Crystal & Space group & Method & Absolute value of eQV_zz/h at the gallium nucleus [MHz] & Position of the highest-frequency peak in the gallium NQR spectrum [MHz] \\
\hline
CoRh6Ga & C2/m & r²SCAN & 2.87 & 1.50 \\